At the HSE06 on r2SCAN+rVV10 geometries level, wurtzite AlN with Sc on 50% of the cation sites ((0001) film at 0% biaxial strain, one quasi-random Al24Sc24N48 cell, uniform polarization reversal through the layered hexagonal structure) shows a calculated E_gap (at the transition state) of 2.03 eV. At the r2SCAN on HSE06 geometries level, a Si_C-V_C pair in 4H-SiC (4H polytype, charge +1, spin 1/2, on the quasi-cubic site of C and the quasi-cubic site of C, about C1 symmetry, nucleus: C with 4 Si at 1.86 to 1.91 Å, 4.96 Å from the atom with the most spin) (remark: in a test radical the isotropic part was over 25% off the all-electron value) shows a ¹³C Fermi contact term a of 31.2 MHz and a ¹³C anisotropic hyperfine parameter b (A∥ = a + 2b) of 4.52 MHz. At the DD-r2SCAN level, a vacancy of Si in zinc-blende SiGe in F-43m (an ordered alloy, net spin 3 μB at charge -1 and 2 μB at charge -2) (remark: the spin is unsure; the carrier changes its orbital on the way; such barriers missed their lab check, and real ones can be far lower) shows a ΔEb for e⁻ capture (Marcus), initial charge state -1 of 0.01 eV and a Marcus-theory energy barrier to hole capture, initial charge -2 of 0.71 eV. At the r2SCAN+rVV10 level, an unsupported (112) thin film of I41/amd anatase TiO2 with a thickness of 6 metal-atom layers (both in-plane lattice parameters strained by -2%, bare faces) (remark: not checked against measurements) shows a bond length averaged over cation layer 1 as counted from each of the two surfaces of 1.852 angstrom, a bond length averaged over cation layer 2 as counted from each of the two surfaces of 1.930 angstrom and a bond length averaged over cation layer 3 as counted from each of the two surfaces of 1.935 angstrom. According to r2SCAN on a learned potential's geometries, a single O atom inserted into amorphous Ta4N (ensemble average over cells) (remark: a learned potential made the glass) has a mean hop length along the easiest endless path of 1.4 Å. According to LAK on r2SCAN geometries, the metal atom (of those within 4 Å) whose 1s level changes most at interstitial H (charge +1) in non-crystalline In–Ga–Zn oxide with [In]:[Ga]:[Zn] = 1:1:2 (remark: such values missed their lab check, which had only other elements; a learned potential made the glass; some sites include a lasting rearrangement of the glass) has an unsigned ¹¹⁵In QCC (C_Q), avg. of 4 In sites of 174 MHz, a ¹¹⁵In C_Q magnitude (min. of 4 In sites) of 111 MHz, a ¹¹⁵In C_Q magnitude (max. of 4 In sites) of 227 MHz and a 1σ variation over 4 In sites in the unsigned ¹¹⁵In NMR quadrupolar coupling C_Q of 59 MHz. According to rev-vdW-DF2, SiH3N(CH3)2* on Ni/Si-terminated NiSi(111) with Si* preadsorbed at 2.6 nm⁻² (slab cell with a surface area of 1.16 nm²) has a shortest adsorbate-to-substrate N–Si bond distance of 2.03 angstrom, a carbon–nitrogen bond length in the adsorbate of 1.50 angstrom, a nitrogen–silicon bond length in the adsorbate of 1.84 angstrom and a r_max(Si–H), adsorbate-internal bonds of 1.50 angstrom. According to r²SCAN, the fcc Rh(111) / 12.4 Cl atoms per nm² / fcc Rh(111) junction (listed from the bottom up, close-packed rows parallel, the two leads twinned) (remark: this method missed its lab check; an idealized interface; a small or negative work is unsure; it has moments that may be an artifact) has a W_sep,min of 0.05 J/m². According to rev-vdW-DF2//r2SCAN+rVV10, the reaction Ru(EtCp)2 → C14H17Ru* + H* (by C-H scission; Ru(EtCp)2 = bis(ethylcyclopentadienyl)ruthenium) at a full inhibitor layer of butylphosphonic acid (bound by BuPO3H2 → PC4H10O3* + ½ H2; 5.4 per nm²) on clean Cu(111) (in-plane cell area 1.48 nm²) (remark: not checked against measurements; a surface atom is drawn up, over an unknown barrier; from a constrained structure, not a true saddle) has a transition-state energy relative to the separated reactants of 2.88 eV, an activation energy Ea referenced to the adsorbed state of 3.41 eV and a ΔETS, inhibited minus uninhibited surface, each at its best site of 2.54 eV. At the optB88-vdW//rev-vdW-DF2 level, the reaction Ta((CH3)3CN)(N(CH3)2)* → Ta((CH3)3CN)* + N(CH3)2* on Al-terminated Al3Ta(110) (remark: this method puts whole depositions too far uphill) shows a ΔE_rxn (species adsorbed separately) of 0.66 eV. At the r2SCAN+rVV10 level, an inhibitor layer of bis(dimethylamino)dimethylsilane (bound by SiMe2(NMe2)2 → SiC4H12N* + C2H6N*) on clean W(110) (in-plane cell area 1.48 nm²) (remark: this method missed its lab check on layers' densities and losses) shows a mean reaction energy of the molecules added between 0 and 0.7 per nm² of -3.34 eV, a mean reaction energy of the molecules added between 0.7 and 1.3 per nm² of -2.90 eV and a mean reaction energy of the molecules added between 1.3 and 2 per nm² of 1.50 eV. At the transition-state theory on r2SCAN+rVV10 level, HfCl4 adsorbed on a full inhibitor layer of (3-aminopropyl)triethoxysilane (bound by APTES + H* → SiC7H18NO2* + C2H6O; 1.4 per nm²) on amorphous SiO2 with 4.1 OH per nm² (1.45 nm² cell, gas at 10 Pa) (remark: not checked against measurements; one patch of a glass that a learned potential made; the slab has a lower form; with estimated vibrations) shows a log10(equilibrium coverage) of the molecularly adsorbed species at 250 °C, as a fraction of sites and with reactions neglected of -5.4. At the r²SCAN level, polar orthorhombic (Pca21) ZrO2 with Ge on 6.25% of the cation sites ((111) film, +1% biaxial strain, Zr30Ge2O64 SQS cell, homogeneous polarization switching via Pbcm with O crossing the cation planes) (remark: the same calculation in r2SCAN+rVV10 missed its lab check; real films switch at far lower fields) shows an intrinsic coercive field from the maximum slope of the switching path, forward of 16.8 MV/cm and an intrinsic Ec from the steepest slope of the path (backward) of 18.5 MV/cm. According to transition-state theory on PBE0-D3(BJ), the gas-phase reaction Sn(dmamp)2 + HF → SnF(dmamp) + Hdmamp (dmamp: 1-dimethylamino-2-methyl-2-propoxo) (remark: not checked against measurements; the saddle lies below the separated products; the reactants first form a complex; the barrier from the reactants' complex may be much higher) has a log10 of the pseudo-first-order rate coefficient (s⁻¹) at 200 °C under 100 Pa of the co-reactant of 5.8, a log10 of the pseudo-first-order rate coefficient (s⁻¹) at 300 °C under 100 Pa of the co-reactant of 5.1 and a log10 of the pseudo-first-order rate coefficient (s⁻¹) at 400 °C under 100 Pa of the co-reactant of 4.7. According to DD-RSH-CAM, the As_Al defect in ordered Ga0.125Al0.875N in Cm, #8 (ordered compound, not a random alloy, Wyckoff site 2a, 4 × N at d_avg = 1.90 Å) has a nearest-neighbour As–N distance, charge state +2 of 1.80 angstrom, an off-center distance of the As dopant, charge state +2 of 0.01 angstrom, a nearest-neighbour As–N distance, charge state 0 of 1.90 angstrom, an off-center distance of the As dopant, charge state 0 of 0.04 angstrom, a nearest-neighbour As–N distance, charge state -2 of 1.98 angstrom and an off-center distance of the As dopant, charge state -2 of 0.53 angstrom. According to PBEsol on r2SCAN+rVV10 geometries, a short-circuited W(110)/Hf0.5Zr0.5O2(001)/W(110) capacitor with a polar Pca2_1 film (t = 8 cation layers, ordered alloy, bcc W strained to film, monodomain, abrupt interfaces, P = 0 for cubic fluorite, +1/2 O per outermost cation at top interface, P up (toward top)) (remark: not checked against measurements) has an out-of-plane electric field Ez inside the film (negative if antiparallel to P) of -0.7 MV/cm. At the r2SCAN ΔSCF on r2SCAN+rVV10 geometries level, an N atom (bonded to 2 H and C, and to Ru of the surface; donating 2 H bonds to O) of intact adsorbed tBuNH2 on Ru(0001) surface with a 1/4 ML p(2×2) oxygen adlayer in hcp hollow sites (areal coverage of 0.99 per square nanometer) (remark: not checked against measurements) shows a core-level N 1s binding-energy shift (relative to N bonded to 2 H and C in gaseous tBuNH2, after adding the adsorbate-free surface's work function) of -0.10 eV, an initial-state part of the N 1s shift (relative to N bonded to 2 H and C in gaseous tBuNH2, after adding the adsorbate-free surface's work function) of 2.77 eV and a final-state (screening) part of the N 1s shift (relative to N bonded to 2 H and C in gaseous tBuNH2, after adding the adsorbate-free surface's work function) of -2.87 eV. According to rev-vdW-DF2//r2SCAN+rVV10, the reaction Ga (adatom) + In (top layer) → Ga (top layer) + In (adatom) (an adatom's exchange into the top layer) on clean InN(10-10) (1.61 nm² cell) (remark: not checked against measurements) has a reaction energy of -0.91 eV and an energy of reaction to the product, lowest-energy site found of -1.18 eV. According to PBEsol ΔSCF on r2SCAN geometries, an O atom (bonded to 3 Hf at 2.06 to 2.07 Å; 4.1 Å into the amorphous HfO2 from the electrode's outer plane) in a stack of amorphous HfO2 film with TiN(001) top and bottom electrodes (remark: atoms' shifts narrowly missed their lab check; one small model of the interface; the stack has a lower, rebuilt form; the shift's zero is unsure by a few tenths of an eV) has an O 1s XPS chemical shift referenced to the average binding energy of amorphous HfO2 sites 3 to 5.5 Å from the metal of -0.07 eV, an initial-state O 1s binding-energy shift, referenced to the average in the a-HfO2 at 3–5.5 Å from the metal of -0.06 eV and a final-state contribution to the O 1s core-level shift relative to the mean line in amorphous HfO2 3 to 5.5 Å from the metal of -0.01 eV. According to ωB97M-V/SMD//B3LYP-D4, the second transition state in the aqueous cleavage of the Si-O bond of SiF3-OSi(OH)3 (a cluster model of SiO2) by HF2⁻ with NH4⁺ (3 further explicit waters, etchant at 1 mol/L, its parts already together, associative path; at this point: Si-F forms and H transfer) has a Si–O(leaving group) Wiberg bond index of 0.61, a charge of the central Si in Knizia's intrinsic atomic orbital scheme of 2.02 e, an IAO charge q(O) of the leaving atom of -1.02 e and a Wiberg index for the partially formed Si-F bond of 0.10. According to r2SCAN+rVV10, a free-standing (011) film of 5 cation layers cut from polar orthorhombic (Pca21) HfO2 (polar axis c, bare) (remark: not checked against measurements) has a bond length averaged over cation layer 1 counting inward from the face toward which the polarization points of 2.068 angstrom, a bond length averaged over cation layer 2 counting inward from the face toward which the polarization points of 2.138 angstrom, a bond length averaged over cation layer 3 counting inward from the face toward which the polarization points of 2.112 angstrom, a bond length averaged over cation layer 4 counting inward from the face toward which the polarization points of 2.125 angstrom and a bond length averaged over cation layer 5 counting inward from the face toward which the polarization points of 2.080 angstrom. At the r²SCAN level, an In atom (bonded to 5 O at 2.10 to 2.20 Å) in amorphous InGaO_x (In/Ga = 1/2) (quenched, defect-free, sample ID 1) (remark: such values missed their lab check, which had only other elements; a learned potential made the glass) shows a ¹¹⁵In NMR quadrupolar coupling parameter C_Q of 148 MHz and an electric field gradient asymmetry parameter of 0.67. According to r2SCAN+rVV10, Hf0.5Zr0.5O2 in the tetragonal P42/nmc phase with 12.5% indium and 12.5% niobium substitution on the cation sublattice (zero stress, one Hf12Zr12In4Nb4O64 special quasirandom structure (SQS)) (remark: not checked against measurements) has a min(apc, bpc, cpc) of 5.067 angstrom, an intermediate axis length of the pseudocubic unit cell of 5.068 angstrom and a longest pseudocubic axis of 5.235 angstrom. According to optB88-vdW//rev-vdW-DF2, the reaction cyclo[CH(SiI)CHCHCHCH]* → cyclo[CH(Si)CHCHCHCH]* + I* on Si-terminated PtSi(011) (axes b < a < c) (remark: the same calculation in rev-vdW-DF2 missed its lab check; the saddle has no imaginary mode on a rigid slab) has a reaction barrier measured from the adsorbed reactant of 0.52 eV. According to r2SCAN with HSE06 band edges, C on Sn's site in rutile SnO2 in P42/mnm (remark: the host's gap may be too narrow; the carriers probably lie mostly on the host's atoms) has a (0/+1) CTL above the VBM of 1.30 eV and a (0/+1) CTL below the CBM of 1.55 eV. According to ωB97M-V/SMD//B3LYP-D4, the reaction of the F⁻ anion with the silicon nitride model compound Si(OH)3-NH2 to break the Si–N bond under aqueous conditions (4 additional explicit H₂O, etchant at 1 mol L⁻¹, associative reaction path) (remark: this method missed its lab check) has a ΔG(INT3, adduct) vs. separated reactants at 25 °C of 4.5 kJ mol⁻¹, a G(TS4) − G(separated reactants) for Si-N cleavage at 25 °C of 10.6 kJ mol⁻¹ and a relative free energy of the product complex (PC) at 25 °C, with the sum of the isolated reactants set to zero of -28.6 kJ mol⁻¹. According to LAK on r2SCAN geometries, SiGe:Bi (F-43m, [Bi] = 1.5×10²¹ cm⁻³, 6.25% of the Si sublattice) (chemically ordered alloy, periodic neutral impurities, r2SCAN lattice of the undoped host, spin-orbit coupling neglected) (remark: not checked against measurements) has a free-electron count per dopant of 1. According to optB88-vdW//rev-vdW-DF2, SiF3CH3/CoSi2(111) (Si-terminated) (remark: the same calculation in rev-vdW-DF2 missed its lab check) has an adsorption energy (negative values indicate binding) of -0.36 eV and a formation energy relative to CH4(g), SiH4(g), HF(g) and H2(g) of -4.38 eV. At the r2SCAN ΔSCF on r2SCAN+rVV10 geometries level, a Si atom (in SiH2; bonded to 2 H, and to N of the surface) of the adsorbed product of the step N-SiH3* + H → N-SiH2* + H2 (earlier: SiH3(NiPr2) binds at N-H and loses NiPr2 as HNiPr2) on (0001) face of beta-Si3N4 bearing 6.0 NH2 and 6.0 NH species per square nanometre (areal coverage of 0.67 per square nanometer) (remark: not checked against measurements; the product may have lower forms) shows an initial-state part of the Si 2p3/2 shift (relative to Si bonded to 3 H and N in gaseous SiH3(NiPr2)) of -0.27 eV. At the ωB97M-V//ωB97X-D3(BJ) level, the gas-phase dissociation CdMe2⁺ → CdMe⁺ + CH3 (remark: not checked against measurements) shows an E_diss at 0 K of 1.12 eV. At the HSE level, substitutional defect (CH)_S in an unsupported 2H-MoS2 monolayer shows a stable charge state at midgap Fermi level of -1 e, a most positive stable charge state of 0.00 e and a minimum stable defect charge q_min of -1 e. According to LAK on r2SCAN geometries, the nearest metal to an H on metal at interstitial H (charge -1) in amorphous InZnO_x (In/Zn = 1/1) (remark: such values missed their lab check; a learned potential made the glass; some sites may ionize in a larger cell; some sites include a lasting rearrangement of the glass; most sites probably have a lower form) has a mean absolute ⁶⁷Zn quadrupolar coupling constant C_Q over 10 sites where that atom is Zn of 19.1 MHz, a 10-site minimum of the magnitude of C_Q = eQV_zz/h for Zn-67 where the atom in question is Zn of 8.8 MHz, a largest absolute ⁶⁷Zn NQCC (C_Q) of 10 sites with Zn in that position of 35.4 MHz, a 1σ scatter of absolute ⁶⁷Zn C_Q values over 10 sites occupied by Zn of 7.0 MHz, a size of the quadrupole coupling C_Q of ⁶⁷Zn (mean over the 7 sites where it's bonded to 3 O and 1 H) of 19.8 MHz and a size of the quadrupole coupling C_Q of ⁶⁷Zn (mean over the 3 sites where it's bonded to 4 O and 1 H) of 17.4 MHz.